compound, space group, system, method, remark, result
Ta2Co, I4/mcm, -, PBEsol+DMFT, -, largest screened d-shell local moment in the paramagnetic phase 0.078 μB; largest instantaneous d-shell magnetic moment 1.435 μB; mass enhancement m*/m 1.078
TaPtCoAl, P4mm, -, PBEsol+DMFT, -, largest screened d-shell local moment in the paramagnetic phase 0.246 μB; largest instantaneous d-shell magnetic moment 1.401 μB; mass enhancement m*/m 1.303
CoNi2Ga, P4/mmm, -, PBEsol+DMFT, -, largest screened d-shell local moment in the paramagnetic phase 1.157 μB; largest instantaneous d-shell magnetic moment 1.664 μB; mass enhancement m*/m 2.999
HfTiWC2, R3m, -, PBEsol+DMFT, -, largest screened d-shell local moment in the paramagnetic phase 0.075 μB; largest instantaneous d-shell magnetic moment 1.513 μB; mass enhancement m*/m 1.029
Pd3Mg, R-3m, -, PBEsol+DMFT, -, largest screened d-shell local moment in the paramagnetic phase 0.049 μB; largest instantaneous d-shell magnetic moment 0.534 μB; mass enhancement m*/m 1.067
NbPtAl, F-43m, -, PBEsol+DMFT, -, largest screened d-shell local moment in the paramagnetic phase 0.084 μB; largest instantaneous d-shell magnetic moment 1.738 μB
TiV2CN2, Cm, -, PBEsol+DMFT, -, largest screened d-shell local moment in the paramagnetic phase 0.229 μB; largest instantaneous d-shell magnetic moment 1.723 μB; mass enhancement m*/m 1.262
iron dinitride, Pnnm, -, PBEsol+DMFT, "doubtful: differences from other cells or methods may come from unequal k-meshes, smearings or other settings", largest screened d-shell local moment in the paramagnetic phase 0.620 μB; largest instantaneous d-shell magnetic moment 1.694 μB; mass enhancement m*/m 1.741
Hf2V3Ag, R-3m, -, PBEsol+DMFT, -, largest screened d-shell local moment in the paramagnetic phase 0.363 μB; largest instantaneous d-shell magnetic moment 1.979 μB; mass enhancement m*/m 1.280
VFe2Cu, I-4m2, -, PBEsol+DMFT, -, largest screened d-shell local moment in the paramagnetic phase 1.593 μB; largest instantaneous d-shell magnetic moment 2.248 μB; mass enhancement m*/m 3.067
K2TiRuC6, Fm-3m, constrained to the K2TiRuO6 lattice, PBEsol+DMFT, -, largest screened d-shell local moment in the paramagnetic phase 0.000 μB; largest instantaneous d-shell magnetic moment 1.506 μB; mass enhancement m*/m 1.002
MnCo2Ge, Fm-3m, at 2.5 GPa, PBEsol+DMFT, -, largest screened d-shell local moment in the paramagnetic phase 3.378 μB; largest instantaneous d-shell magnetic moment 3.562 μB